First-principles data

| Formula | Case | Functional | Remark | Result |
|---|---|---|---|---|
| SiH₄ on Mo(321) with 6.3 preadsorbed I atoms per nm² | surface cell area 1.11 nm² | r²SCAN+rVV10//rev-vdW-DF2 | the same calculation in rev-vdW-DF2 missed its lab check on clean surfaces; an adsorbed state may be short-lived; it may split as it lands | adsorption energy, with more negative values meaning stronger binding -1.26 eV |
| iPrOH adsorbed on a free monolayer of WS2 | coverage 0.72 × 10¹⁴ cm⁻², molecular state | rev-vdW-DF2//r²SCAN+rVV10 | not checked against measurements | Ead (negative values indicate attraction to the surface) -0.31 eV |
| N2 adsorbed on bare β-Si3N4(0001) | coverage 0.67 per nm², intact | ωB97M-V//r²SCAN+rVV10 | not checked against measurements; the surface is metastable, as it has a lower form | Ead (negative values indicate attraction to the surface) -0.54 eV |
| EtSH adsorbed on fluorinated α-Al2O3(0001), with 5.1 terminal F and 5.1 bridging F per nm² | coverage 0.73 × 10¹⁴ cm⁻², molecular state | HSE06-D3//r²SCAN+rVV10 | not checked against measurements | Ead (negative values indicate attraction to the surface) -1.04 eV |
| Al(C2H5)3 adsorbed on Al/Ni-terminated NiAl(110) precovered with 2.4 acac per nm² | 1.64 nm² cell, acac: acetylacetonate | rev-vdW-DF2 | this method missed its lab check on clean surfaces | adsorption energy, with more negative values meaning stronger binding -0.70 eV |
| RuCp2 adsorbed on GaN(0001), with three Cl for every four top Ga atoms | coverage 0.95 × 10¹⁴ cm⁻², molecular state | HSE06-D3//r²SCAN+rVV10 | not checked against measurements; the gap nearly closes, so it's sensitive to the cell and method; the slab has an unscreened polarization field | Ead (negative values indicate attraction to the surface) -0.55 eV |
| TaCl₅ on the fluorinated anatase TiO₂(101) surface, terminal F 5.2 nm⁻², bridging F 5.2 nm⁻² | coverage 0.86 × 10¹⁴ cm⁻², molecular state | HSE06-D3//r²SCAN+rVV10 | not checked against measurements | Ead (negative values indicate attraction to the surface) -0.84 eV |
| MoH2Cp2 adsorbed on Si-terminated tetragonal MoSi2(112) precovered with 4.8 CH3 per nm² | 1.65 nm² cell | RPBE//rev-vdW-DF2 | the same calculation in rev-vdW-DF2 missed its lab check on clean surfaces | adsorption energy, with more negative values meaning stronger binding 0.29 eV |
| HCl on the Si-terminated (101̄2) surface of NbSi₂ precovered with 5.2 Cl/nm² | surface cell area 1.53 nm² | r²SCAN+rVV10//rev-vdW-DF2 | the same calculation in rev-vdW-DF2 missed its lab check on clean surfaces | adsorption energy, with more negative values meaning stronger binding -0.33 eV; coverage-induced change in adsorption energy from the clean surface (positive if weaker) -0.11 eV |
| (CH3)3CNH2 adsorbed on Rh(111) precovered with 2.5 Me-amd per nm² | 1.57 nm² cell, Me-amd: N,N'-dimethylacetamidinate | optB88-vdW//rev-vdW-DF2 | the same calculation in rev-vdW-DF2 missed its lab check on clean surfaces | adsorption energy, with more negative values meaning stronger binding -1.24 eV |
| cyclo[CH₂CH₂CH₂CHCH](ads) on RuAl(110), Al/Ru-terminated | - | rev-vdW-DF2 | this method missed its lab check | adsorption energy, with more negative values meaning stronger binding -1.41 eV; reaction energy of formation from gaseous CH₄ and gaseous H₂ 3.40 eV |
| Mo(CO)₆ on a-HfO₂ with 6.7 F per nm² | coverage 0.84 × 10¹⁴ cm⁻², molecular state | rev-vdW-DF2//r²SCAN+rVV10 | not checked against measurements; one small patch, and a learned potential made the glass; the surface is metastable, as it has a lower form | Ead (negative values indicate attraction to the surface) -0.70 eV |
| Co(Me-amd)2 adsorbed on Co/Si-terminated CoSi(100) precovered with 3.8 I per nm² | 1.56 nm² cell, Me-amd: N,N'-dimethylacetamidinate | r²SCAN+rVV10//rev-vdW-DF2 | the same calculation in rev-vdW-DF2 missed its lab check on clean surfaces; the energy of spin polarization is rev-vdW-DF2's; the search may have missed a lower arrangement of the layer; the slab's lower magnetic state isn't used; may be bound too weakly, as this method favours another spin | adsorption energy, with more negative values meaning stronger binding -4.82 eV; coverage-induced change in adsorption energy from the clean surface (positive if weaker) 0.16 eV |
| ScBr₃ on Al/Sc-terminated Al₃Sc(111) with 5.2 preadsorbed C₂H₅ per nm² | surface cell area 1.16 nm² | r²SCAN+rVV10//rev-vdW-DF2 | the same calculation in rev-vdW-DF2 missed its lab check on clean surfaces | adsorption energy, with more negative values meaning stronger binding -1.47 eV |
| GaMe3 adsorbed on AlN(10-10), with one OH on each top Al and one H on each top N | coverage 1.08 × 10¹⁴ cm⁻², molecular state | RPBE-D3//r²SCAN+rVV10 | not checked against measurements; the surface is metastable, as it has a lower form | Ead (negative values indicate attraction to the surface) -0.70 eV |
| Ti(OiPr)4 adsorbed on Si0.5Ge0.5(100), with OH on each dimer's Si and H on its Ge, on alternate sides of the row | coverage 0.41 × 10¹⁴ cm⁻², molecular state | RPBE-D3//r²SCAN+rVV10 | not checked against measurements; one random arrangement of the alloy | Ead (negative values indicate attraction to the surface) -1.20 eV |
| RuCl2(CO)3 adsorbed on Ru/Si-terminated CsCl-type RuSi(110) precovered with 6.2 CH3 per nm² | 0.97 nm² cell | r²SCAN+rVV10//rev-vdW-DF2 | the same calculation in rev-vdW-DF2 missed its lab check on clean surfaces; the surface itself rearranges; the layer rearranges into a higher form than its reference, and a lower one may exist; an adsorbed state may be short-lived | adsorption energy, with more negative values meaning stronger binding -1.78 eV; coverage-induced change in adsorption energy from the clean surface (positive if weaker) 1.59 eV |
| SiH2(NHtBu)2 adsorbed on bare Cu2O(111) | coverage 0.81 per nm², intact | HSE06-D3//r²SCAN+rVV10 | not checked against measurements; at best metastable, as a reacted form is lower in r2SCAN+rVV10 | Ead (negative values indicate attraction to the surface) -2.29 eV |
| SiBr2I2 adsorbed on Si-terminated ZrSi2(021) (axes c < a < b) | - | rev-vdW-DF2 | this method missed its lab check; some starts fell apart, so it may be short-lived | adsorption energy, with more negative values meaning stronger binding -0.87 eV; ΔE_form (ref. HBr(g), SiH₄(g), HI(g), H₂(g)) -3.69 eV |
| HCOOH adsorbed on the MeCp-precovered Ir(211) surface (1.6 MeCp/nm²) | surface cell area 1.82 nm² | optB88-vdW//rev-vdW-DF2 | the same calculation in rev-vdW-DF2 missed its lab check on clean surfaces | adsorption energy, with more negative values meaning stronger binding -1.11 eV |
| acetylacetone (enol) adsorbed on fluorinated monoclinic ZrO2(001), with 7.5 bridging F per nm² | coverage 0.93 × 10¹⁴ cm⁻², molecular state | RPBE-D3//r²SCAN+rVV10 | not checked against measurements | Ead (negative values indicate attraction to the surface) -1.07 eV |
| HCHO adsorbed on the (0001) face of ruthenium with an existing adlayer of 2.5 acac/nm² | 1.59 nm² cell, acac: acetylacetonate | RPBE//rev-vdW-DF2 | the same calculation in rev-vdW-DF2 missed its lab check on clean surfaces | adsorption energy, with more negative values meaning stronger binding -0.18 eV |
| SiH2(NEt2)2 adsorbed on Ge(100)-(2×1), with one Cl on each dimer atom | coverage 0.39 × 10¹⁴ cm⁻², molecular state | r²SCAN+rVV10 | not checked against measurements | Ead (negative values indicate attraction to the surface) -0.51 eV |
| AlCl₃ on the Al-terminated (110) surface of Al₃Ta precovered with 8.6 F/nm² | surface cell area 1.4 nm² | rev-vdW-DF2 | this method missed its lab check on clean surfaces; the surface itself rearranges | adsorption energy, with more negative values meaning stronger binding -1.33 eV |